DFT-PBEsol run on AsAlNSb [#160] finished: lowest zone-centre optic mode frequency (negative when imaginary) = -90.53 cm^-1
PET-OMAD-S+D3(BJ) (machine-learned potential) run on CuYCl4 [#10] finished: lowest zone-centre optic mode frequency (negative when imaginary) = -65.72 cm^-1